compound, symmetry, functional, remark, result
hexagonal CuGeLa, "P63/mmc, No. 194", r2SCAN meta-GGA, -, wavelength at the reflectance minimum 520 nm; reflectivity at the dip wavelength 38 %
hexagonal MgNi3Si2, "P63/mmc, No. 194", r2SCAN meta-GGA, "metallic, and in good metals electrons carry most of the heat", κel at 300 K from the Wiedemann–Franz relation 68 W/(m K); B/G 1.86; vl 6.36 km/s; shear wave velocity 3.56 km/s; mean sound velocity vm 3.96 km/s; Debye temp. 512 K; lower limit of lattice thermal conductivity 1.4 W/(m K)
tetragonal AgGaSe4Si, "I-4, No. 82", r2SCAN+rVV10, -, elastic stiffness C16 0.8 GPa
CuCoGaO4, Imma, r2SCAN+U, "One compound that might be among its lowest competing phases, Cu5Co19O32 (structure by analogy, space group R3m, with 56 atoms in its primitive cell), went uncalculated, so the energy above the hull may be too low", energy above the convex hull 27 meV per atom
tetragonal Ni2NpSi2, "I4/mmm, No. 139", r2SCAN meta-GGA, -, largest local spin moment inside an integration sphere 3.53 Bohr magnetons
tetragonal CuPd2Rh, "P4/mmm, No. 123", r2SCAN meta-GGA, -, CIELAB lightness 87; CIELAB a* 0.00; CIELAB b* 4; C*ab 4
orthorhombic Ba2CaSb2, "Ibam, No. 72", r2SCAN+rVV10, -, Ca quadrupolar coupling magnitude 1.55 MHz; highest-frequency Ca NQR line 0.330 MHz; main component Vzz of the EFG tensor at Sb 3.40 ×10²¹ V/m²; electric field gradient asymmetry η at the antimony nucleus 0.90; Sb quadrupolar coupling magnitude 44.7 MHz; highest-frequency Sb NQR line 12.0 MHz
HP-O9P2V2, -, r2SCAN+U, -, mean atomic spin moment of vanadium including its induced spin density 1 Bohr magnetons
tetragonal KLiSe, "P4/nmm, No. 129", r2SCAN meta-GGA, -, incompressibility 26 GPa
tetragonal Ca2Ge3Pd4Sb, "P-4m2, No. 115", r2SCAN meta-GGA, -, unscreened Drude plasma energy 4.80 eV; lowest unscreened intraband plasma energy over electric-field directions 2.61 eV; lowest plasmon energy 12.66 eV; plasmonic FOM (−Re ε/Im ε) at 633 nm 0.87; total solar absorptance of an opaque surface 34 %; visible light transmittance of a 10 nm film 41 %
rhombohedral C2EuK2O6, "R-3m, No. 166", r2SCAN meta-GGA, -, me* in the ab plane 0.62 mₑ; effective electron mass in the c direction 0.99 mₑ
Ni3TiSb2(PO4)6, R3, r2SCAN+U, -, elastic stiffness C11 177 GPa; elastic stiffness C12 69.8 GPa; elastic stiffness C13 64.0 GPa; elastic stiffness C33 159 GPa; elastic stiffness C44 40.0 GPa; elastic stiffness C14 7.4 GPa